{"formula": "CCHCH₂CCCH₂CH₂CO/Ru(0001)", "xc": "rev-vdW-DF2", "shortest C–Ru bond length between adsorbate and surface [angstrom]": 1.95, "shortest O–Ru bond length between adsorbate and surface [angstrom]": 2.15, "longest carbon-carbon bond length in the adsorbate [angstrom]": 1.54, "r(C–O) within the adsorbate [angstrom]": 1.27}